First-principles data

Calculations on an In atom (bonded to 6 O at 2.12 to 2.26 Å) in amorphous In-Ga-O with In:Ga = 1:5 (pristine structure from quench run 2) with HSE06 on r²SCAN geometries (remark: such values missed their lab check, which had only other elements; a learned potential made the glass; the sign means little, as η is near 1) yield a quadrupole coupling constant C_Q of ¹¹⁵In of 102 MHz.
Calculations on an In atom (bonded to 5 O; 3.28 Å from the defect) at an O vacancy holding two H (charge +2; as one H on metal and a hydroxyl; the missing O was bonded to 2 In and 1 Ga; nearest metals Ga at 1.7 Å, In at 2.0 Å, In at 2.3 Å, In at 3.6 Å and Zn at 4.6 Å) in low-density amorphous InGaZnO4 (4.75 g/cm³) with LAK on r²SCAN geometries (remark: such values missed their lab check, which had only other elements; a learned potential made the glass) yield a quadrupole coupling constant C_Q of ¹¹⁵In of -313 MHz.
Calculations on an In atom (bonded to 5 O and 1 H; to 6 O without the defect; 2.32 Å from the defect) at interstitial H (charge -1; as H on metal; nearest metals Zn at 1.7 Å, In at 2.3 Å, In at 2.4 Å, In at 2.5 Å and In at 3.0 Å) in a-InGaZnO (In:Ga:Zn = 4:1:1) with HSE06 on r²SCAN geometries (remark: such values missed their lab check, which had only other elements; a learned potential made the glass; usually not the lowest form at this charge; includes a lasting rearrangement of the glass) yield a quadrupole coupling constant C_Q of ¹¹⁵In of 205 MHz.
Calculations on an In atom (bonded to 6 O; 3.99 Å from the defect) at interstitial H (charge -1; as a hydroxyl; nearest metals Zn at 2.1 Å, In at 2.4 Å, Zn at 2.5 Å, Zn at 2.6 Å and Zn at 2.9 Å) in a-InGaZnO (In:Ga:Zn = 5:1:6) with LAK on r²SCAN geometries (remark: such values missed their lab check, which had only other elements; a learned potential made the glass; the structure isn't a minimum in HSE06; it may ionize in a larger cell; metals trap two of the electrons, and in HSE06 such forms are almost never as stable as charge +1; includes a lasting rearrangement of the glass) yield a quadrupole coupling constant C_Q of ¹¹⁵In of 138 MHz.